Computed values

ordered Zn0.5Hg0.5Se0.5Te0.5 (P3m1)
functional: PBE
volume: 30 Å3/atom

fcc Ca (Fm-3m), -1% uniaxial strain along [001]
functional: SevenNet-0 (machine-learned potential)
E(ε) − E(0): 0.159 meV/atom
σ (uniaxial, tension positive): -0.120 GPa

NiCuAl2 (P4/mmm), +3% equibiaxial strain in (001)
functional: PET-OMAD-S (machine-learned potential)
remark: without LO-TO splitting
ω_max(Γ): 378 cm^-1

NbTiSiGe (Pmmm), in the ZrTiSiGe lattice
functional: PBE
remark: doubtful
average vF: 4.210 10⁵ m/s